Computed values

polar orthorhombic (Pca21) ZrO2 with V on 12.5% of the cation sites and N on 6.25% of the anion sites, zero stress, single Zr28V4O60N4 SQS cell, homogeneous polarization switching with polar and spacer layers interchanged; HSE06 on r²SCAN+rVV10 geometries (remark: not checked against measurements; the polar phase is strongly distorted; a more distorted form of the stress-free polar phase is lower); ΔEsw (switching barrier): 23.8 meV per formula unit